We ran r2SCAN+rVV10 on a free-standing ZrO2 slab (parent phase: tetragonal P42/nmc, orientation: (101), cation layers: 5) (Miller indices referred to a 3.6 × 3.6 × 5.2 Å cell, 6 H2O adsorbed per 45 Å² surface cell on each side) (remark: not checked against measurements) and found that its in-plane surface stress τ in the direction of the 7.19 Å cell vector (positive in tension) is -0.73 N/m, its τ⊥ (surface stress normal to the 7.19 Å cell edge, tension positive) is 1.21 N/m and its magnitude of the surface shear stress along the 7.19 Å cell edge is 0.22 N/m.